DFT results

| compound | space group | method | result |
|---|---|---|---|
| La₄Pt₂I₃ | P3̄m1, #164 | r2SCAN+rVV10 | ρλ product along the least favorable axis 635 ×10⁻¹⁶ Ω m² |
| TiW | P4/nmm, #129 | DFT (r2SCAN) | ρλ product along the least favorable axis 12.2 ×10⁻¹⁶ Ω m²; degree of transport spin polarisation 18 % |
| Zr₂Cr₂Ge₂C | C2/m, #12 | DFT (r2SCAN) | ρλ product along the least favorable axis 23.6 ×10⁻¹⁶ Ω m² |
| Ti4NbZn | C2/m | DFT (r2SCAN) | ρλ product along the least favorable axis 20.6 ×10⁻¹⁶ Ω m² |
| Hf2VPd | P4/mmm | DFT (r2SCAN) | ρλ product along the least favorable axis 23.1 ×10⁻¹⁶ Ω m² |
| Ca₂PtSi₂ | P4/mbm, #127 | DFT (r2SCAN) | ρλ product along the least favorable axis 57.2 ×10⁻¹⁶ Ω m² |
| YZrRh | Pmmn, #59 | DFT (r2SCAN) | ρλ product along the least favorable axis 55.0 ×10⁻¹⁶ Ω m² |
| Sr₂CaAl | P4/mmm, #123 | DFT (r2SCAN) | ρλ product along the least favorable axis 24.1 ×10⁻¹⁶ Ω m² |